Computed values

[DD-RSH-CAM with spin-orbit coupling] Ba2LuH3O2 in #66: calculated excess of the smallest direct bandgap over the fundamental bandgap at the DD-RSH-CAM level = 0.22 eV